Calculated properties

1. clean (111) surface of copper, inhibitor layer of aniline (bound by aniline → C6H6N* + ½ H2), 1.48 nm² cell: RPBE//r²SCAN+rVV10 (remark: r2SCAN+rVV10 missed its lab check on layers' densities and losses) ΔE_rxn per added molecule, 0 → 0.7 nm⁻² 1.34 eV, ΔE_rxn per added molecule, 0.7 → 1.3 nm⁻² 1.43 eV, ΔE_rxn per added molecule, 1.3 → 2 nm⁻² 1.14 eV, ΔE_rxn per added molecule, 2 → 2.7 nm⁻² 1.17 eV, ΔE_rxn per added molecule, 2.7 → 3.4 nm⁻² 0.97 eV, ΔE_rxn per added molecule, 3.4 → 4 nm⁻² 1.04 eV
2. bare Mo(110), ordered monolayer of the phosphonic acid C4H11O3P (R-PO(OH)2 → RPO3* + H2, R = butyl): r²SCAN+rVV10 on rev-vdW-DF2 geometries (remark: not checked against measurements; a small difference, which magnifies errors) energy change per molecule added on taking the packing density from 3.58 to 4.09 per nm² (negative if energy is released) -3.0 eV, energy change per molecule added on taking the packing density from 4.09 to 4.77 per nm² (negative if energy is released) -3.0 eV
3. clean (110) surface of tungsten, inhibitor layer of butanal (bound by butanal → C4H7O* + ½ H2), 1.48 nm² cell: optB88-vdW//r²SCAN+rVV10 (remark: r2SCAN+rVV10 missed its lab check on layers' densities and losses) ΔE_rxn per added molecule, 0 → 0.7 nm⁻² -1.99 eV, ΔE_rxn per added molecule, 0.7 → 1.3 nm⁻² -1.99 eV, ΔE_rxn per added molecule, 1.3 → 2 nm⁻² -2.12 eV, ΔE_rxn per added molecule, 2 → 2.7 nm⁻² -1.82 eV, ΔE_rxn per added molecule, 2.7 → 3.4 nm⁻² -1.56 eV, ΔE_rxn per added molecule, 3.4 → 4 nm⁻² -1.69 eV
4. amorphous SiO2 with 4.1 OH/nm², inhibitor layer of hexamethyldisilazane (bound by SiMe3(NHSiMe3) + H* → SiC3H9* + SiC3H11N), 1.45 nm² cell: r²SCAN+rVV10 (remark: this method missed its lab check on layers' densities and losses; one patch of a glass that a learned potential made; the slab has a lower form) ΔE_rxn per added molecule, 0 → 0.7 nm⁻² -0.87 eV, ΔE_rxn per added molecule, 0.7 → 1.4 nm⁻² -0.85 eV, ΔE_rxn per added molecule, 1.4 → 2.1 nm⁻² -0.63 eV, ΔE_rxn per added molecule, 2.1 → 2.8 nm⁻² -0.47 eV, ΔE_rxn per added molecule, 2.8 → 3.4 nm⁻² -0.26 eV